{"formula": "ordered W0.25Mo0.75N", "sg": "P2/m, no. 10", "xc": "DFT (PBE)", "cell volume per atom [Å3/atom]": 10.1}